DFT results

| crystal | case | functional | theoretical maximum gap around the Fermi energy [eV] | theoretical HOMO-LUMO gap [eV] | total magnetization of the cell [μ_B] | maximum local spin moment [μ_B] |
|---|---|---|---|---|---|---|
| Bi$_2$STeI$_2$ | neutral point defect $\mathrm{V_{Bi}}$ (next to 3 I, 2 S and 1 Te) in a sheet, periodic cell with 36 atoms | HISS | 1.379 | 1.379 | 1 | 0.360 |